Simulation summary

compound & space group & case & method & remark & result \\
\hline
intermetallic MgYPd & P-62m, No. 189 & - & PBEsol & - & volume 21 Å³/atom \\
YNiAl5 & P4/mmm & - & optB88-vdW & - & density of states within about 0.4 eV of the Fermi level 0.332 states/eV per atom \\
Ti4CuZn & P4/mmm & (110) surface, 6.2 Å film & r2SCAN & - & work function 4.1 eV \\
ordered Zr0.25Ti0.75Se2 & R-3m, No. 166 & nanosheet, 2-layer & r2SCAN+D3(BJ) & - & mean distance to the nearest neighbour 2.570 Å; height between the outermost atoms 9.374 Å; mean spacing of the layers 6.276 Å \\
Li2TeCl6 & P-31m & neutral Cl vacancy, 27-atom cell, from the pure elements & r2SCAN+D3(BJ) & - & formation energy 2.1 eV \\
SrPdSb & - & (11-20) film, about 9 Å thick (on the ordered crystal's own axes), with Bi for the outermost Sb & r2SCAN & doubtful & density of states within about 0.2 eV of the Fermi level 0.655 states/eV per atom \\
Pd2ZnSi2 (palladium zinc silicide) & C2/m, No. 12 & - & r2SCAN & - & elastic Debye temperature 361.3 K \\
Y4HfN5 (yttrium hafnium nitride) & I4/m, No. 87 & (110) slab, 10.7 Å slab & PBEsol & - & work function 1.6 eV \\